Simulation summary

formula	space group	case	method	result	experimental value
CoLa2N2	I4/mmm	-	r²SCAN	calculated density 7.03 g/cc; cohesive energy per atom 5.60 eV atom⁻¹; Fermi-level density of states 0.336 per eV per atom	-
CdBr2Cl3	P-1	no spin	r2SCAN+rVV10	calculated density 3.72 g/cc; cohesive energy per atom 2.09 eV atom⁻¹	-
YBiIrSe5	P21/m	-	r2SCAN+rVV10	calculated density 7.21 g/cc; energy relative to competing phases 56 meV atom⁻¹; cohesive energy per atom 4.42 eV atom⁻¹; Fermi-level density of states 0.02 per eV per atom	-
Sn3Ge5	P21/m	-	r²SCAN	calculated density 5.47 g/cc; energy relative to competing phases 39 meV atom⁻¹; cohesive energy per atom 3.61 eV atom⁻¹; Fermi-level density of states 0.01 per eV per atom	-
ThCu2O4	I4_1/a	-	r2SCAN+U	calculated density 8.42 g/cc; energy relative to competing phases 71 meV atom⁻¹	-
V2TiO6	C2/m	-	r2SCAN+U	calculated density 4.27 g/cc; energy relative to competing phases 44 meV atom⁻¹	-
Au2Zn2O3	C2/m	-	r²SCAN	calculated density 10.13 g/cc; energy relative to competing phases 56 meV atom⁻¹; cohesive energy per atom 3.54 eV atom⁻¹; Fermi-level density of states 0.07 per eV per atom	-
KOsBeH7	C2221	-	r²SCAN	calculated density 3.56 g/cc; energy relative to competing phases -65 meV atom⁻¹; cohesive energy per atom 3.16 eV atom⁻¹	-
Be2PtCo	Fm-3m	-	r²SCAN	calculated density 11.24 g/cc; energy relative to competing phases -50 meV atom⁻¹; cohesive energy per atom 5.06 eV atom⁻¹; Fermi-level density of states 0.22 per eV per atom	-
chromic anhydride	Ama2	-	r²SCAN	calculated density 2.82 g/cc; energy relative to competing phases 38 meV atom⁻¹; cohesive energy per atom 4.64 eV atom⁻¹	density 2.74 g/cm³, cohesive energy 1733.6 kJ/mol (298.15 K, atomisation enthalpy at 298 K)
TiGaO3	Pbca	-	r2SCAN+U	calculated density 4.60 g/cc; energy relative to competing phases 22 meV atom⁻¹	-
Fe2BaSe4	I422	-	r²SCAN	calculated density 4.77 g/cc; cohesive energy per atom 4.10 eV atom⁻¹	-
NiBi2O5	I4/mmm	-	r2SCAN+U+rVV10	calculated density 9.68 g/cc; energy relative to competing phases 310 meV atom⁻¹; Fermi-level density of states 0.27 per eV per atom	-
GaSi2	Imm2	-	r²SCAN	calculated density 3.46 g/cc; energy relative to competing phases 188 meV atom⁻¹; cohesive energy per atom 3.87 eV atom⁻¹; Fermi-level density of states 0.12 per eV per atom	-
MgAgLaSe3	P6_3/mmc	-	r2SCAN+rVV10	calculated density 5.56 g/cc; energy relative to competing phases 255 meV atom⁻¹; cohesive energy per atom 4.15 eV atom⁻¹	-
Ta5LaN4	P2/m	-	r²SCAN	calculated density 13.33 g/cc; energy relative to competing phases 66 meV atom⁻¹; cohesive energy per atom 7.45 eV atom⁻¹; Fermi-level density of states 0.34 per eV per atom	-
AuPd3Mg	C2/c	-	r²SCAN	calculated density 11.46 g/cc; energy relative to competing phases 10 meV atom⁻¹; cohesive energy per atom 3.92 eV atom⁻¹; Fermi-level density of states 0.35 per eV per atom	-
Ti8OsCu2Te	P3m1	-	HSE06+D3	calculated density 7.71 g/cc; energy relative to competing phases 132 meV atom⁻¹	-
SnCo2NiO6	P-1	-	r2SCAN+U+rVV10	calculated density 6.32 g/cc; energy relative to competing phases 97 meV atom⁻¹	-
In2TeS5	P1	-	r2SCAN+rVV10	calculated density 4.22 g/cc; energy relative to competing phases 86 meV atom⁻¹; cohesive energy per atom 3.29 eV atom⁻¹	-
Cu5C2S	P3	-	r²SCAN	calculated density 6.15 g/cc; energy relative to competing phases 76 meV atom⁻¹; cohesive energy per atom 4.71 eV atom⁻¹; Fermi-level density of states 0.18 per eV per atom	-
CoLiBr2F	P-1	-	r2SCAN+U	calculated density 3.98 g/cc; energy relative to competing phases 102 meV atom⁻¹	-
Ga7Pt4	Fd-3m	-	r²SCAN	calculated density 10.33 g/cc; energy relative to competing phases 110 meV atom⁻¹; cohesive energy per atom 4.41 eV atom⁻¹; Fermi-level density of states 0.38 per eV per atom	-
niobium(IV) oxide	P2_1/c	no spin	r²SCAN	calculated density 5.89 g/cc; cohesive energy per atom 6.82 eV atom⁻¹	NbO2 (I41/a): density 5.9 g/cm³ (single crystal, 293 K); NbO2 (tetragonal, I41/a): cohesive energy 6.9272 eV per atom (0 K)